DFT results

RuBi2 in C2/m by AM05 -> density of states within about 0.2 eV of the Fermi energy 0.641 states/eV per atom
GeBi2S2Te2 in Imm2, external pressure of 4 GPa by vdW-DF-cx -> V/N 28 Å³/atom
C3H3BrO2 in Cmc2_1, external pressure of 4 GPa by r2SCAN+rVV10 -> strong-absorption onset (α = 10 μm⁻¹) 3.082 eV, reflectance at 589 nm 13.11 %, index of refraction n for 589 nm light 2.135, k at 589 nm 0.000, index of refraction n for 193 nm light 1.867, k at 193 nm 0.795
Pd4Co5Ni in P-6m2 by MACE-MPA-0 (machine-learned potential) (remark: without LO-TO splitting) -> top zone-centre optical mode 263 cm^-1